DFT results

Calculations on the gas-phase reaction Sc(OMe)3 → ScH(OMe)2 + HCHO with transition-state theory on ωB97M-V//PBE0-D3(BJ) (remark: not checked against measurements; the saddle lies below the separated products) yield a log10 of the high-pressure-limit rate constant in s⁻¹ at 200 °C of -10.6, a log10 of the high-pressure-limit rate constant in s⁻¹ at 300 °C of -5.5 and a log10 of the high-pressure-limit rate constant in s⁻¹ at 400 °C of -1.9.
With transition-state theory on PBE0-D3(BJ), we obtain for the gas-phase reaction InMe2(StBu) → InMe2(SH) + Me2C=CH2 (remark: not checked against measurements) a log10 of the high-pressure-limit rate constant in s⁻¹ at 400 °C of -2.6.